{"formula": "gaseous Mo(NtBu)2(NH2)2⁻", "case": "doublet, anion of: diamidobis(tert-butylimido)molybdenum", "xc": "ωB97X-D3(BJ)", "shortest Mo–N bond length (central atom to ligand) [angstrom]": 1.763, "center-to-ligand d_max(Mo–N) [angstrom]": 2.045, "smallest nitrogen–molybdenum–nitrogen angle [degrees]": 86, "maximum N-Mo-N angle [degrees]": 116}
{"formula": "gas-phase dissociative electron attachment e⁻ + SnCl2(NMe3) → SnCl(NMe3) + Cl⁻", "xc": "r²SCAN-D4//ωB97X-D3(BJ)", "remark": "not checked against measurements", "thermodynamic threshold energy at 0 K [eV]": 0.61}
{"formula": "SiClI* → SiI* + Cl* on C49 TiSi2(021) (Si-terminated, a < c < b setting)", "xc": "optB88-vdW//rev-vdW-DF2", "remark": "not checked against measurements", "energy of reaction with all species adsorbed separately [eV]": -0.63}
{"formula": "amorphous indium-gallium oxide (1:2 In:Ga)", "case": "In atom (neighbours O at 2.05, 2.05, 2.13, 2.19 and 2.23 Å; nearest metal Ga at 3.11 Å; 4.66 Å from the defect) at an O vacancy (charge +1; the missing O was bonded to 3 Ga; nearest metals Ga at 1.8 Å, Ga at 2.3 Å, Ga at 2.7 Å, Ga at 2.9 Å and Ga at 3.0 Å)", "xc": "r²SCAN", "remark": "not checked against measurements; a learned potential made the glass; it may ionize in a larger cell; this method's Ga and In couplings were 30 to 70% too small in two measured radicals; the isotropic part lacks core polarization; this form is never the stable one in HSE06", "a_iso(¹¹⁵In) [MHz]": 146, "principal value of A(¹¹⁵In) with the smallest magnitude [MHz]": 144, "principal ¹¹⁵In hyperfine coupling constant of intermediate magnitude [MHz]": 144, "principal value of A(¹¹⁵In) with the largest magnitude [MHz]": 151}
{"formula": "gas-phase DEA reaction SiFCl2Br + e⁻ → SiCl2Br⁻ + F", "xc": "B2GP-PLYP-D3(BJ)//ωB97X-D3(BJ)", "remark": "not checked against measurements", "thermodynamic threshold energy at 0 K [eV]": 3.54}
{"formula": "third transition state in the aqueous cleavage of the Si-N bond of Si(NH2)2(OH)-NHSiH3 (a cluster model of silicon nitride) by water (helped by H2PO4⁻)", "case": "3 further explicit waters, etchant at 1 mol/L, associative path; at this point: Si-O forms", "xc": "ωB97M-V/SMD//B3LYP-D4", "Wiberg bond index (WBI) for the Si-N bond to the departing group": 0.72, "IAO atomic charge at the Si centre [e]": 1.78, "q_IAO(leaving N) [e]": -1.20, "WBI(Si–O, forming)": 0.12}
{"formula": "Σ9 (114)[1-10] symmetric tilt boundary in fcc Ag", "xc": "RPBE", "remark": "not checked against measurements; a lower structure may exist; may depend on the cell's size", "work of separation [J/m²]": 1.10}
{"formula": "wurtzite Al0.75Sc0.25N with 16.7% Ga on the cation sublattice", "case": "uniform switching path through layered-hexagonal, (0001) film, ε_biax = +3%, one quasirandom Al28Sc12Ga8N48 cell", "xc": "r²SCAN+rVV10", "remark": "this method missed its lab check; real films switch at far lower fields", "E_c,int from the path's maximum slope, forward direction [MV/cm]": 17.3, "intrinsic E_c from the steepest slope of the path (backward) [MV/cm]": 16.9}
{"formula": "gas-phase ion-pair formation e⁻ + ZrCl(OMe)2 → ZrCl(OMe)⁺ + OCH3⁻ + e⁻", "xc": "ωB97M-V//ωB97X-D3(BJ)", "remark": "not checked against measurements", "thermodynamic threshold energy at 0 K [eV]": 10.15}
{"formula": "gas-phase dissociative electron attachment e⁻ + Mg(OEt) → Mg + OEt⁻", "xc": "CCSD(T)//ωB97X-D3(BJ)", "remark": "not checked against measurements", "thermodynamic threshold energy at 0 K [eV]": 0.91}
{"formula": "SiCl4 adsorbed on Si0.5Ge0.5(100)-(2×1), with one H on each dimer atom", "case": "coverage 0.82 per nm², intact", "xc": "RPA+rSE@PBEsol//r²SCAN+rVV10", "remark": "not checked against measurements; one random arrangement of the alloy", "electronic adsorption energy ΔE_ads, exothermic negative [eV]": -0.35}
{"formula": "single Pd adatom on a pseudomorphic monolayer Pd film on W(110)", "xc": "RPBE", "remark": "not checked against measurements; the added element's arrangement is assumed", "adatom migration barrier for hopping in the most favourable direction [eV]": 0.251}
{"formula": "GaInO4Zn", "sg": "#10", "case": "hafnium substituting for indium neighboring an indium vacancy (Hf_In–V_In), Ga and Zn ordered in rows, charge -1, spin 1/2, on the In site with 6 O at a mean 2.19 Å and the In site with 6 O at a mean 2.19 Å, about C1 symmetry, nucleus: In with 6 O at 2.14 to 2.22 Å, 5.07 Å from the atom with the most spin", "xc": "HSE", "remark": "the isotropic part lacks core polarization", "principal ¹¹⁵In hyperfine coupling constant of smallest magnitude [MHz]": -4.79, "principal ¹¹⁵In hyperfine coupling constant of intermediate magnitude [MHz]": -5.45, "principal ¹¹⁵In hyperfine coupling constant of largest magnitude [MHz]": -5.62}
{"formula": "clean (111) surface of copper", "case": "reaction pyrrole → C4H4N* + H* (by C-H scission), 0.88 nm² supercell", "xc": "r²SCAN+rVV10", "Bader atomic charge of the C atom taking part in the reaction, at the transition state [e]": 0.13, "Bader atomic charge of the H atom taking part in the reaction, at the transition state [e]": -0.05}
{"formula": "C-substituted InAs (F-43m, 1.56% C occupancy on the As site, 2.8×10²⁰ cm⁻³)", "case": "ordered doping with neutral centers, lattice parameters constrained to undoped r2SCAN+rVV10 values, excluding spin-orbit coupling", "xc": "r²SCAN", "remark": "not checked against measurements", "folding-corrected band slope dE/dk at the Fermi surface relative to the undoped band's": 0.98, "unfolded-band spectral weight at k_F [%]": 99, "C-projected weight of the band at E_F [%]": 1.1, "percentage contribution of the replaced atom to the undoped band at the Fermi level [%]": 1.2}
{"formula": "bare Co(0001)", "case": "ordered monolayer of the amine C6H7N (R-NH2 → RNH2*, R = phenyl), 3.17 molecules per nm², 1 per cell", "xc": "optB88-vdW on rev-vdW-DF2 geometries", "remark": "not checked against measurements; noisy by about 0.05 eV", "substrate work function before coating [eV]": 5.24}
{"formula": "SiO adsorbed on Si-terminated tetragonal WSi2(112)", "xc": "rev-vdW-DF2", "change in zero-point energy upon adsorption [eV]": 0.04, "q_Bader(ads) [e]": -0.84, "work function change upon adsorption at one adsorbate per 1.24 nm² [eV]": 0.16, "highest harmonic wavenumber of the adsorbate [1/cm]": 627}
{"formula": "[Zr(C6H6O7)(H2O)5]²⁺ in aqueous solution", "case": "square antiprismatic, singlet, ligand bound by 1 alcohol O and 2 carboxyl O, protonated at carboxyl O ×2; ligand, in any protonation state: citrate", "xc": "ωB97M-V/SMD//B3LYP-D4 with 12 explicit outer waters", "intrinsic atomic orbital charge summed over the explicit outer waters [e]": 0.72}
{"formula": "gas-phase reaction SiBr(NMe2)3 → Si(NMe2)3 + Br", "xc": "a collision-limit estimate on CCSD(T)//PBE0-D3(BJ)", "remark": "not checked against measurements", "log10 of an upper bound on the high-pressure rate constant in s⁻¹ at 200 °C": -30.0, "log10 of an upper bound on the high-pressure rate constant in s⁻¹ at 300 °C": -21.8, "log10 of an upper bound on the high-pressure rate constant in s⁻¹ at 400 °C": -16.1}
{"formula": "2×1-reconstructed clean Si(001) surface at −1.5% biaxial in-plane strain", "case": "reaction Pb (adatom) + Si (top layer) → Pb (top layer) + Si (adatom) (incorporation of an adatom), 2.29 nm² surface cell", "xc": "r²SCAN+rVV10", "average bond length between the Pb adatom and the host atoms [angstrom]": 2.84, "average distance from the top-layer Pb atom to its bonded host neighbors [angstrom]": 2.76}
{"formula": "solid Pd(C9H12F6NO2)2 (C9H12F6NO2 has SMILES COCCN=C(C)CC([O-])(C(F)(F)F)C(F)(F)F)", "case": "molecular solid crystallizing in P-1, primitive cell containing 1 formula unit", "xc": "PBE0-D4//rev-vdW-DF2", "remark": "the same calculation in rev-vdW-DF2 missed its lab check on differences between like compounds", "electronic energy change on sublimation (no vibrational terms) [kJ/mol]": 136.7, "solid-to-gas enthalpy change at 298 K [kJ/mol]": 131.0, "D4 term of the sublimation energy excluding zero-point and thermal effects [kJ/mol]": 137.2}
{"formula": "Si(100)-(2×1) with two F atoms per dimer, one at each end", "case": "Al atom (in C5H13AlO; bonded to 2 C and O, and to F of the surface) of reacted AlMe2(OiPr) (turned into C5H13AlFO (with F from the slab, on Si)), areal coverage of 0.85 per square nanometer", "xc": "r²SCAN ΔSCF on r²SCAN+rVV10 geometries", "remark": "not checked against measurements; other products may be lower", "Al 2p3/2 core-level shift relative to Al bonded to O and 2 C in gas-phase AlMe2(OiPr) [eV]": -0.24, "initial-state part of the Al 2p3/2 shift (relative to Al bonded to O and 2 C in gaseous AlMe2(OiPr)) [eV]": 1.10, "final-state (screening) part of the Al 2p3/2 shift (relative to Al bonded to O and 2 C in gaseous AlMe2(OiPr)) [eV]": -1.34}
{"formula": "anatase TiO2 with 2 Ga for Ti and 2 interstitial Li in 8 formula units", "case": "lowest arrangement found, stress-free, space group P-1", "xc": "GGA-PBEsol", "remark": "not checked against measurements", "lowest optical phonon frequency at q = 0 (26-atom cell, no non-analytic correction) [1/cm]": 38, "highest long-wavelength optical phonon frequency (26-atom cell, no longitudinal-transverse splitting) [1/cm]": 780}
{"formula": "RuTi", "sg": "Pm-3m", "case": "Mo migration by the vacancy mechanism, on Ru's site, paired with a vacancy of Ru", "xc": "PBEsol on r²SCAN geometries", "remark": "not checked against measurements", "solute–vacancy binding energy (positive = attractive) [eV]": -0.05}